Computed values

VNbO$_{4}$ in I4$_{1}$md, No. 109, (110) facet, 4.7 Å thick layer; DFT (PBEsol); surface energy γ: 1.05 J m-2